Simulation summary

Task: estimate the vdW-DF-C09 result for the (1 1 0) face of AuSnBi (F-43m) (7.2 Å slab).
Answer: computed band gap 0.0 eV

Task: estimate the HSEsol+SOC result for the (11-20) face of Zn2InSb2 (P-3m1) (4.3 Å slab) (remark: doubtful: it includes the strain energy of another functional's geometry).
Answer: surface energy per unit area 0.4 J/m^2

Q: What does r2SCAN give for the (1 1 0) face of WMoSi2 (P4mm) (11.2 Å slab)?
A: The average nearest-neighbor distance is 2.556 Å, the z_max − z_min of the slab's atomic positions is 9.173 Å and the shortest interatomic distance is 2.520 Å.

Q: What does HSE06 give for the (10-10) face of kotulskite (PdTe) (P6_3/mmc) (3.6 Å slab)?
A: The computed band gap is 0.0 eV.
Experiment gives bulk PdTe (NiAs type, P63/mmc) a band gap of 0 eV (a metal, no gap).

Q: What does HSE06 give for a neutral Hf vacancy defect in HfZrCSb (P-3m1) (simulation box of 32 atoms)?
A: The N(E) within ~0.4 eV of EF is 0.401 states/eV per atom.

Q: What does PET-OMat-S (machine-learned potential) give for the (110) surface of NiAu2Zn (P4mm) (8.1 Å film)?
A: The surface energy per unit area is 1.0 J/m^2.

Q: What does r2SCAN give for AlTiSiN (P6_3mc)?
A: The formation enthalpy is -0.4 eV per atom.

Q: What does HSE06 give for a neutral Si vacancy defect in Ge11Si (P-4m2) (48-atom supercell, Ge-rich conditions) (remark: doubtful: it includes the strain energy of another functional's geometry)?
A: The defect formation energy is 3.0 eV.

Task: estimate the GAM result for the (11-20) face of LaCrAs2 (R-3m) (4.0 Å slab).
Answer: N(E) within ~0.2 eV of EF 0.636 states/eV per atom, spin polarisation near the Fermi level 97.05 % and largest local spin magnetic moment μ_spin 3.373 Bohr magnetons

Task: estimate the PBEsol result for Gd on the Y site in LaYAgCu (F-43m) (substituted fraction x = 1/8).
Answer: unit cell dimension a 7.207 Å, average nearest-neighbor distance at the 8-coordinate dopant site 3.150 Å and atomic volume change ΔΩ/Ω0 0.128 %

Task: estimate the TASK result for Cr3Si-type Nb3Si.
Answer: N(E) within ~0.4 eV of EF 0.979 states/eV per atom

Task: estimate the r2SCAN result for a neutral O vacancy defect in La2Y2O (P4/mmm) (30-atom supercell, referenced to the pure elements).
Answer: defect formation energy 6.6 eV